DFT results

Task: estimate the DFT (PBEsol) result for the band of the free N-H stretch of hydrogen-bonded NH2 bonded to Si (the lower in wavenumber of 2 such; one mode per cell) at the reacting site after the step N-HfCl(NH2)2* + NH3 → N-Hf(NH2)3* + HCl (earlier: HfCl4 binds at N-H and loses Cl as HCl, then NH3 replaces the grafted group's Cl with NH2, releasing HCl (twice)) on β-Si3N4(0001) with 6.0 NH2 and 6.0 NH per nm² (1.5 nm² cell) (remark: such values missed their lab check in r2SCAN+rVV10; the product may have lower forms).
Answer: harmonic frequency 3439 cm^-1

Task: estimate the r²SCAN+rVV10 result for the band of the symmetric C-H stretch of CH2 bonded to C and Zn (one mode per cell) at the reacting site after the step ZnEt2 → ZnEt* + Et* on adsorbate-free Mo(110) (simulation cell of 1.1 nm²) (remark: such values missed their lab check in r2SCAN+rVV10; the product may have lower forms).
Answer: harmonic frequency 2996 cm^-1, anharmonic frequency (Morse estimate) 2863 cm^-1 and harmonic frequency of the deuterated isotopologue (D replacing H) 2176 cm^-1

Task: estimate the rev-vdW-DF2 result for the band of the skeletal bend at C bonded to three C and Ru (2 modes per cell) at the reacting site before the step O-Ru(EtCp)* + N2H4 → O-Ru(NHNH2)* + EtCpH (earlier: Ru(EtCp)(dmpd) binds at O-H and loses dmpd as Hdmpd; dmpd = 2,4-dimethylpentadienyl) on α-cristobalite SiO2(101) with a single-silanol density of 4.9 nm⁻² (simulation cell of 1.6 nm²) (remark: such values missed their lab check in r2SCAN+rVV10).
Answer: intensity-weighted average harmonic wavenumber 582 cm^-1

Q: What does rev-vdW-DF2 give for the band of the antisymmetric C-H stretch of CH3 bonded to N (the lower in wavenumber of 2 such; 3 modes per cell) at the reacting site after the step N-H* + Hf(NEtMe)4 → N-Hf(NEtMe)3* + HNEtMe on dimerized Si(100)-(2×1) slab with one Si–NH2 and one Si–H bond per dimer (all Si–NH2 on the same side of the row) (simulation cell of 1.2 nm²) (remark: the product may have lower forms)?
A: The intensity-weighted average harmonic wavenumber is 2883 cm^-1.

Task: estimate the rev-vdW-DF2 result for the band of the Mo-C stretch of C bonded to Mo and O (the higher in wavenumber of 2 such; one mode per cell) at the reacting site after the step Mo(CO)6 → Mo(CO)5* + CO on hydroxylated monoclinic HfO2(-111), with 2.3 terminal OH and 2.3 bridging OH per nm² (1.3 nm² cell) (remark: such values missed their lab check in r2SCAN+rVV10; the product may have lower forms).
Answer: harmonic frequency 472 cm^-1

Task: estimate the HSE06 at r²SCAN's lattice result for the nitrogen-hydrogen pair (N(O)–H(i)) in theta-Al2O3 (charge 0, at a 3-fold site of O, Cs symmetry, local vibrational mode: the 2nd highest of 2, a bend or wag of H across its bond to N) (remark: may lie within the host's longitudinal optical band).
Answer: harmonic vibrational frequency 1010 cm^-1